Calculated properties

formula, space group, system, theory, result
ordered Sn₀.₂₅Ge₀.₇₅I₂, R3̄m, "freestanding sheet, 2 layers", DFT (LDA), electron affinity 3.91 eV
ordered Mg₀.₄Zn₀.₆S, R3m, "(112̄0) surface, 3.9 Å film", WC, ionization potential 6.40 eV
SnGeSi₄O₁₂, C2, -, HSE06@PBE, theoretical band gap 5.51 eV
Ag₄SO, P4̄3m, -, DFT (PBE), hole mass (harmonic mean over directions) 0.534 m_e; shear modulus (Hill average) 1.36 GPa; Young's modulus (Hill average) 4.05 GPa; elastic constant C11 58.58 GPa; elastic constant C12 54.37 GPa; elastic constant C44 1.01 GPa